[r2SCAN] Fe5Pt4Pd (space group P2/m): enthalpy of formation = -0.30 eV per atom
[LDA] ScCu2Al3 (space group P6/mmm) (remark: doubtful: it includes the strain energy of another functional's geometry): enthalpy of formation = -0.35 eV per atom
[HSE06] Hf3IrAl3Si2 (space group P-62m) (remark: doubtful: it includes the strain energy of another functional's geometry): enthalpy of formation = -0.79 eV per atom
[r2SCAN] Hf3GaO (space group Cmcm): enthalpy of formation = -1.37 eV per atom